Simulation summary

* LaTlSSe (R3m, No. 160): N12-SX computed direct band gap 3.161 eV
* Mo2CoAl9 (P1), neutral Co-on-Al antisite (site 1 of 5), 36-atom cell: DFT (r2SCAN) mean outward relaxation of the nearest neighbours around the defect -0.054 Å, largest displacement magnitude among host-lattice atoms 0.273 Å
* IrAu₂Zn₅ (C2/m, No. 12), neutral Zn vacancy (next to 4 Ir and 8 Zn), 32-atom cell, from the pure elements: MACE-MPA-0 (machine-learned potential) ΔE_f 0.2 eV
* Sn₄S₃Se₄Te (R3m, No. 160), neutral Se self-interstitial, 24-atom cell, from the pure elements: PBEsol+D3(BJ) (remark: doubtful: it includes the strain energy of another functional's geometry) ΔE_f 0.4 eV
* Pt₃AuZn₄ (P4/mmm, No. 123), Ni substituting for Pt (site 2 of 2), 1 in 12: r2SCAN+rVV10 (remark: doubtful: it includes the strain energy of another functional's geometry) substitutional energy 0.8 eV
* (010)-oriented Ti₂TaNb₃ surface (P1̄, No. 2), 5.3 Å film: DFT (r2SCAN) avg. NN distance r_NN 2.678 Å, vertical distance between the film's topmost and bottommost nuclei 3.839 Å, shortest interatomic distance d_min 2.647 Å
* Cu₂CdSnSe₂Te₂ (Fmm2, No. 42), Ag substituting for Cu, 1 in 8: optB88-vdW density of states N(E) averaged over approximately E_F ± 0.4 eV 0.161 states/eV per atom
* CaZnGe (P6₃/mmc, No. 194), Al substituting for Zn, 1 in 8: DFT (PBEsol) substitutional energy 0.4 eV
* Y₃Pt₂AgIn₃ (P31m, No. 157), neutral In vacancy, 27-atom cell: DFT (r2SCAN) density of states N(E) averaged over approximately E_F ± 0.4 eV 0.506 states/eV per atom
* MoPd₅CuAg (Fmm2, No. 42): vdW-DF3-opt1 computed band-gap energy 0.0 eV
* Rh₄PtGa₅ (P4/mmm, No. 123): hybrid DFT (HSE06) (remark: doubtful: it includes the strain energy of another functional's geometry) enthalpy of formation -0.9 eV per atom
* CdVO₃ (P1̄, No. 2): HSE06+D3(BJ) (remark: doubtful) electron effective mass m* 1.15 m0
* (100)-oriented CaTi₂Ir₂ surface (I4/mmm, No. 139), 8.4 Å film: HSEsol+SOC (remark: doubtful: it includes the strain energy of another functional's geometry) surface energy per unit area 1.8 J/m²
* Sc₃Ru₂Pt (P3̄m1, No. 164), neutral Pt vacancy, 36-atom cell, from the pure elements: MACE-MPA-0 (machine-learned potential) ΔE_f 3.0 eV
* SnAsTe₃, Pb substituting for As in a sheet, 1 in 7: DFT (r2SCAN) (remark: doubtful: the cells may differ in a second way, such as a distortion that only some of them made, so their differences needn't come from the stated change) lattice constant a 4.193 Å, z_max − z_min of the atomic positions 7.260 Å, average bond length at the dopant site (6 nearest neighbors) 3.230 Å, change in the in-plane area per atom 2.958 %
* Cu₂HgSnSe₃Te (Cm, No. 8): DFT (PBEsol) density of states N(E) averaged over approximately E_F ± 0.4 eV 0.172 states/eV per atom
* Ba₂RuFeO₆ (Fm3̄m, No. 225), Mn substituting for Fe, 1 in 4: DFT (PBEsol) (remark: not the ground state) lattice constant a 7.917 Å, average bond length at the dopant site (6 nearest neighbors) 1.947 Å, volume change per atom -0.774 %
* Ti₄NbMo₃C₄ (R3m, No. 160), neutral interstitial H, 24-atom cell: DFT (PBEsol) density of states N(E) averaged over approximately E_F ± 0.4 eV 0.755 states/eV per atom
* HgZn₂SSe₂ (P3m1, No. 156), Li substituting for Hg, 1 in 4: DFT (PBEsol) (remark: doubtful: the moment doesn't fit the electron count, so bands are partly filled on this k-mesh) net spin magnetisation per cell 0.555 μB, maximum local spin moment 0.113 μB
* GdTi7C8 (Fmmm), close pair: DFT (PBEsol) density of states N(E) averaged over approximately E_F ± 0.4 eV 0.212 states/eV per atom, spin polarisation of the electronic states near the Fermi level 1.28 %, net spin magnetisation per cell 13.56 μB, maximum local spin moment 6.740 μB, binding energy E_b of the defect pair (negative for attraction) -0.412 eV
* CoPt5 (P-62m), (10-10) surface, 12.3 Å film: DFT (r2SCAN) (remark: doubtful) density of states N(E) averaged over approximately E_F ± 0.2 eV 1.003 states/eV per atom, spin polarisation of the electronic states near the Fermi level -44.84 %
* CrB-type scandium monosilicide, Bi substituting for Sc, 12.5% Bi: r2SCAN+SOC density of states N(E) averaged over approximately E_F ± 0.4 eV 0.480 states/eV per atom
* Sr₂MgZn (Fm3̄m, No. 225), Ag substituting for Mg, 1 in 8: hybrid DFT (HSE06) density of states N(E) averaged over approximately E_F ± 0.4 eV 0.690 states/eV per atom
* Mg₃Y₃IrAgCu (P3, No. 143), neutral Mg vacancy, 27-atom cell: r2SCAN+SOC density of states N(E) averaged over approximately E_F ± 0.4 eV 0.697 states/eV per atom